otherwise H-terminated Si(110), band of the bend of SiH bonded to three Si (2 modes per cell) at the reacting site after the step Si2H6(g) → Si2H5* + H* (at two bonded surface atoms (bare Si and bare Si)), cell area 1.3 nm²; DFT (PBEsol) (remark: the product may have lower forms); harmonic vibrational frequency (intensity-weighted average) 594 cm-1